Calculated properties

At the Boltzmann equation in PET-MAD, on a structure that the potential relaxed and DFT didn't level, CaB₂C₂ (space group #140) (temperature: 300, grain: 50) shows an isotropic average of the lattice thermal conductivity κl at 300 K from MLP-based BTE calculations of 30.20 W/(m·K), a κL along the highest-κL direction (BTE, MLIP, 300 K) of 37.57 W/(m·K), a min. principal κL (300 K, BTE, MLIP) of 15.45 W/(m·K), a ratio of largest to smallest principal lattice thermal conductivity at 300 K from the phonon Boltzmann equation with a machine-learnt potential of 2.43, a mean lattice contribution to the thermal conductivity at 300 K with all elements monoisotopic (Boltzmann equation, machine-learnt potential) of 34.06 W/(m·K) and an average phonon linewidth-to-frequency ratio at 300 K from the Boltzmann transport equation with a machine-learned interatomic potential of 0.61 %. According to r2SCAN, bismuth scandium oxide (BiScO₃) (space group #148) has a D_calc of 7.28 g/cm³, a signed distance to the hull of all other phases (positive above) of 93 meV per atom and a cohesion energy of 5.44 eV/atom. According to r2SCAN+rVV10, NaMgSb (space group P4/nmm) has a compression modulus of 30 GPa. According to HSE06, gallium hafnium oxide (Ga₄Hf₅O₁₆) (space group #12) has a calculated minimum direct energy gap of 5.26 eV and a bandgap calculated with spin–orbit coupling (SOC) of 5.26 eV. At the HSE06 level, Al₄Ga₃AgTl₂S₁₂ (space group #4) shows a calculated minimum direct energy gap of 3.66 eV. According to r2SCAN, VSO₄ (space group #63) has a calculated bandgap energy of 2.5 eV. At the r2SCAN level, SiC (space group #156) (carriers: holes, per-atom: 0.05) shows a r2SCAN Tc for p-type doping of 0.05 holes per atom of 0.2 K, a superconducting Tc from an anisotropic r2SCAN calculation at a hole concentration of 0.05 per atom of 0.3 K, a λ (r2SCAN, 0.05 holes/atom) of 0.30 and a logarithmic average phonon frequency ω_log at 0.05 holes per atom in r2SCAN of 62.1 meV. When SiC (phase not stated) is measured, the superconducting temperature is 1.4 K (B-doped). At the r2SCAN level, ordered NaGa₀.₅Al₀.₅Sn₂ (space group #4) shows a calculated bandgap energy of 0.7 eV. According to derived from displacements and Berry phases for the dielectric response (r2SCAN+U), bismuth ruthenium oxide (BiRuO₄) (space group #14) has a mean wavenumber of the polar vibrational modes of 151 cm-1. According to r2SCAN, ordered TlAgHg₀.₅Zn₁.₅As₂Se₆(101) (space group #1) has an E_surf of 0.2 J/m². At the r2SCAN+U level, potassium copper oxide (KCu₃O₂) (space group #142) shows a D_calc of 4.28 g/cm³ and a signed distance to the hull of all other phases (positive above) of 27 meV per atom. At the r2SCAN+rVV10 level, the (132) surface of K2Cu3Se3 (space group Cmcm) shows a workfunction of 3.8 eV. At the r2SCAN level, Ta₂Zr₃Hf₂ZnO₁₆ (space group #2) shows an elastic shear modulus of 103 GPa and a Young modulus of 264 GPa. At the HSE06 with spin-orbit coupling, on the junction's k-mesh level, ordered In₀.₅Ga₀.₅Te₀.₅Se₀.₅ (space group #160) (donors: 5, acceptors: 5, bias: 0.3) shows a calculated band gap of the junction material with spin-orbit coupling of 1.29 eV. According to r2SCAN, calcium lead oxide (Ca₂PbO₄) (space group #189) has a D_calc of 6.18 g/cm³, a signed distance to the hull of all other phases (positive above) of 50 meV per atom and a cohesion energy of 4.93 eV/atom. According to r2SCAN, β-TaON (space group #14) has a total magnetic moment per atom of 0.0 μB/atom. According to r2SCAN+rVV10, In₄Hg₂O₂SeS₄Cl₂ (space group #1) has a D_calc of 5.42 g/cm³, a signed distance to the hull of all other phases (positive above) of 53 meV per atom and a cohesion energy of 3.33 eV/atom. At the r2SCAN+rVV10 level, a (310)-oriented surface of bismuth indium telluride (BiIn₂Te₄) (space group #87) (remark: may be polar) shows an E_surf of 0.3 J/m². According to r2SCAN, gallium aluminum sulfide (Ga₂Al₄S₉) (space group #36) has a D_calc of 2.93 g/cm³, a signed distance to the hull of all other phases (positive above) of 10 meV per atom and a cohesion energy of 4.20 eV/atom. At the r2SCAN level, cobalt beryllium boride (Co₃Be₅B) (space group #189) shows a maximum local moment m_max of 0.80 μB, a net magnetization of 0.36 T, an abs((N_↑ − N_↓)/(N_↑ + N_↓)) at EF of 34 % and a magnetic energy difference ΔE = E_other − EFM (lowest-energy other order) of 4.5 meV per magnetic atom. According to r2SCANh, RbHf₆C₂N₄F₂₁ (space group #42) has a static dielectric constant of 8. At the HSE06 with independent particles, at long wavelengths level, calcium zinc phosphide (CaZnP₂) (space group #11) (wavelength: 248) shows a static refractive index (HSE06, independent-particle approximation) of 3.09 and a Δn(ω→0) (IPA on HSE06 bands) of 0.150. At the r2SCAN level, copper gold oxide (CuAu₃O₆) (space group #1) shows a total magnetic moment per atom of 0.0 μB/atom. At the r2SCAN level, intermetallic LaNiSn₂ (space group #63) shows an enthalpy of formation of -0.7 eV/atom.